compound, space group, system, method, remark, result
TaVPt6, P4/mmm, "Hf substituting for V, 1 in 4", N12, doubtful: it includes the strain energy of another functional's geometry, substitution energy E_sub -2.50 eV
TiV₂C₂, "R3̄m, no. 166", "(112̄0) face, 8.8 Å film", HSE06, -, work function 3.33 eV